First-principles data

- amorphous indium gallium zinc oxide with an atomic ratio of In:Ga:Zn = 2:2:1, O atom (bonded to 1 In, 2 Ga and 1 Zn at 1.93 to 2.16 Å), pristine, quenched model 3: DFT (r2SCAN) (remark: such values missed their lab check; a learned potential made the glass) quadrupole coupling C_Q of ¹⁷O 3.62 MHz, field-gradient asymmetry η 0.58
- bare wurtzite ZnO(10-10), ordered monolayer of the thiol C10H5F17S (R-SH → RS* + H*, R = 1H,1H,2H,2H-perfluorodecyl, H* on a surface anion), surface density 2.98 molecules per nm², 1 in each cell: rev-vdW-DF2 (remark: this kind of calculation missed its lab check; such changes were mostly too negative) change in work function on coating (the step in the vacuum level, with no band bending) 0.34 eV
- amorphous In-Ga-Zn oxide (In:Ga:Zn = 2:1:2), O atom (of a hydroxyl; neighbours Zn at 1.93 Å (which has 4 O), Zn at 2.07 Å (4 O), In at 2.43 Å (5 O); H at 0.979 Å; 0.98 Å from the defect) at interstitial H (charge +1; as a hydroxyl; nearest metals Zn at 2.4 Å, Zn at 2.5 Å, In at 2.8 Å, Ga at 3.0 Å and In at 3.1 Å): LAK ΔSCF on r2SCAN geometries (remark: a learned potential made the glass; without the cell's charged background, about 0.2 eV higher per unit of positive charge) core-level O 1s binding-energy shift (relative to its element's mean in the defect-free film) 1.94 eV
- isolated neutral Cs–Ir atom pair, CM-frame energies, classical scattering off the repulsive wall of the lowest electronic state found: scalar-relativistic PBE0 (remark: not checked against measurements) momentum-transfer cross section (at 100 eV) 5.65 Å², momentum-transfer cross section (at 300 eV) 3.82 Å², momentum-transfer cross section (at 1000 eV) 2.25 Å², momentum-transfer cross section (at 3000 eV) 1.26 Å²